First-principles data

| formula | symmetry | system | theory | remark | result | experiment |
|---|---|---|---|---|---|---|
| Au3InBi | P3m1 | biaxially strained by +2% in the (0001) plane | OFR2 | - | near-Fermi-level density of states (DOS, window half-width ≈ 0.2 eV) 0.338 states/eV per atom; mean in-plane stress (negative in compression) 2.036 GPa | - |
| Nb2Ru | I4/mcm | - | PBEsol | - | near-Fermi-level density of states (DOS, window half-width ≈ 0.2 eV) 1.083 states/eV per atom | - |
| hcp Sn | - | - | HSE06 | - | near-Fermi-level density of states (DOS, window half-width ≈ 0.2 eV) 0.434 states/eV per atom; mean magnitude of the group velocity on the Fermi surface 14.45 10⁵ m/s | - |
| TiRh2Al | Fm-3m | - | LDA | - | near-Fermi-level density of states (DOS, window half-width ≈ 0.2 eV) 0.858 states/eV per atom; mean magnitude of the group velocity on the Fermi surface 2.540 10⁵ m/s | - |
| Fe2Pd3Ni3 | Pmmm | -2% biaxial strain in the (001) plane | PBEsol | - | near-Fermi-level density of states (DOS, window half-width ≈ 0.2 eV) 0.819 states/eV per atom; electron spin polarization in an energy window around EF -61.31 %; largest single-site spin moment (m_max) 3.048 μ_B; magnetocrystalline anisotropy K per atom (K > 0 for an easy axis) 0.037 meV per atom; volumetric magnetocrystalline anisotropy Kmc (positive for easy axis, negative for easy plane) 0.485 MJ/m³; μ_orb of the most magnetic element 0.063 μ_B | - |
| Co3AgAl4 | P4/mmm | at 3 GPa | HSE06 | doubtful: the k-mesh, or the interpolation on it, may be too coarse | near-Fermi-level density of states (DOS, window half-width ≈ 0.2 eV) 0.268 states/eV per atom | - |
| Hf2Ti2NbN5 | R-3m | - | HISS | - | near-Fermi-level density of states (DOS, window half-width ≈ 0.2 eV) 0.253 states/eV per atom | - |
| VW8 | I4/mmm | - | PBEsol | - | near-Fermi-level density of states (DOS, window half-width ≈ 0.2 eV) 0.408 states/eV per atom | - |
| Tl3GaAlSb5 | Imm2 | - | BLYP | - | near-Fermi-level density of states (DOS, window half-width ≈ 0.2 eV) 0.062 states/eV per atom | - |
| ZrV2N | P4/nmm | - | vdW-DF-cx | - | near-Fermi-level density of states (DOS, window half-width ≈ 0.2 eV) 0.805 states/eV per atom | - |
| Y3Ru2Zn4 | C2/m | +3% biaxial strain in the (001) plane | r2SCAN | - | near-Fermi-level density of states (DOS, window half-width ≈ 0.2 eV) 0.622 states/eV per atom; ΔE vs. the undeformed cell 12.67 meV per atom; mean in-plane stress (negative in compression) 3.465 GPa | - |
| L12 Ni3Fe | Pm-3m | - | HSE06 | - | near-Fermi-level density of states (DOS, window half-width ≈ 0.2 eV) 0.172 states/eV per atom; electron spin polarization in an energy window around EF 29.33 %; shear modulus (VRH average) 108.4 GPa; modulus of elasticity (Hill average) 271.1 GPa; C11 274.7 GPa; C12 134.3 GPa | C11 = 246 GPa (298 K), C12 = 148 GPa (298 K) |
| V3Rh3Co2 | Immm | at 12 GPa | r2SCAN | - | near-Fermi-level density of states (DOS, window half-width ≈ 0.2 eV) 0.871 states/eV per atom; electron spin polarization in an energy window around EF -6.27 %; largest single-site spin moment (m_max) 0.830 μ_B | - |
| K2NbCl2Br4 | C2/m | at 1 GPa | r2SCAN | - | near-Fermi-level density of states (DOS, window half-width ≈ 0.2 eV) 0.972 states/eV per atom | - |
| MoPt5Cu4 | P4/mmm | ε_biax = +2% in the (001) plane, all other strains zero | PBEsol | - | near-Fermi-level density of states (DOS, window half-width ≈ 0.2 eV) 0.825 states/eV per atom; ΔE vs. the undeformed cell 16.33 meV per atom; mean in-plane stress (negative in compression) 9.301 GPa | - |
| Ti4MoCu3 | P4/mmm | - | PBEsol | - | near-Fermi-level density of states (DOS, window half-width ≈ 0.2 eV) 1.021 states/eV per atom; electron spin polarization in an energy window around EF -2.00 %; largest single-site spin moment (m_max) 0.557 μ_B | - |
| GaAlNSb | P2/m | - | LAK | doubtful | near-Fermi-level density of states (DOS, window half-width ≈ 0.2 eV) 0.193 states/eV per atom | - |
| WRu8 | I4/mmm | - | PBEsol | - | near-Fermi-level density of states (DOS, window half-width ≈ 0.2 eV) 1.062 states/eV per atom; shear modulus (VRH average) 182.1 GPa; modulus of elasticity (Hill average) 463.4 GPa; C11 622.4 GPa; C12 134.6 GPa; C13 259.9 GPa | - |
| Zr3O | P6322 | biaxially strained by +3% in the (11-20) plane | PBEsol | - | near-Fermi-level density of states (DOS, window half-width ≈ 0.2 eV) 0.755 states/eV per atom; ΔE vs. the undeformed cell 17.96 meV per atom; mean in-plane stress (negative in compression) 5.135 GPa | - |
| Y2PtZn | P4/mmm | - | HISS | - | near-Fermi-level density of states (DOS, window half-width ≈ 0.2 eV) 0.453 states/eV per atom; mean magnitude of the group velocity on the Fermi surface 5.764 10⁵ m/s; shear modulus (VRH average) 43.43 GPa; modulus of elasticity (Hill average) 111.8 GPa; C11 148.8 GPa; C12 60.14 GPa | - |
| Cr2MoVN4 | P-6m2 | ε_biax = -2.25% in the (0001) plane, all other strains zero | HSE06 | - | near-Fermi-level density of states (DOS, window half-width ≈ 0.2 eV) 0.312 states/eV per atom; ΔE vs. the undeformed cell 24.28 meV per atom; mean in-plane stress (negative in compression) -20.84 GPa | - |
| rhombohedral Bi | R-3m | - | AM05 | doubtful: the k-mesh, or the interpolation on it, may be too coarse | near-Fermi-level density of states (DOS, window half-width ≈ 0.2 eV) 0.116 states/eV per atom | - |
| CrFe5Al4 | P4/mmm | uniaxial [001] strain of +2.25%, laterally clamped | PBEsol | doubtful | near-Fermi-level density of states (DOS, window half-width ≈ 0.2 eV) 1.030 states/eV per atom; electron spin polarization in an energy window around EF -53.95 %; ΔE vs. the undeformed cell 5.189 meV per atom | - |
| AlCu5 | P2/m | cell parameters taken from NiCu5 | r2SCAN | - | near-Fermi-level density of states (DOS, window half-width ≈ 0.2 eV) 0.282 states/eV per atom | - |
| Ti2TaAl3 | Cmmm | - | rSCAN | - | near-Fermi-level density of states (DOS, window half-width ≈ 0.2 eV) 0.600 states/eV per atom | - |
| IrNi5 | P-62m | biaxially strained by -0.75% in the (0001) plane | HSE06 | - | near-Fermi-level density of states (DOS, window half-width ≈ 0.2 eV) 0.324 states/eV per atom; electron spin polarization in an energy window around EF -35.31 %; largest single-site spin moment (m_max) 0.984 μ_B | - |
| La4Co4AlGa | C2 | - | r2SCAN | - | near-Fermi-level density of states (DOS, window half-width ≈ 0.2 eV) 0.668 states/eV per atom | - |
| MoAu4 | I4/mmm | - | r2SCAN | - | near-Fermi-level density of states (DOS, window half-width ≈ 0.2 eV) 0.421 states/eV per atom | - |
| AgCuCl6 | R-3 | - | r2SCAN | - | near-Fermi-level density of states (DOS, window half-width ≈ 0.2 eV) 0.741 states/eV per atom | - |
| ordered LaHg3Si0.5Ge0.5 | Amm2 | cell parameters taken from La2Zn6SiGe | HSE06 | - | near-Fermi-level density of states (DOS, window half-width ≈ 0.2 eV) 0.171 states/eV per atom | - |
| Cd7Al | Fm-3m | - | PBEsol | doubtful | near-Fermi-level density of states (DOS, window half-width ≈ 0.2 eV) 0.331 states/eV per atom | - |
| Sn7Te | Fm-3m | - | LDA | - | near-Fermi-level density of states (DOS, window half-width ≈ 0.2 eV) 0.665 states/eV per atom | - |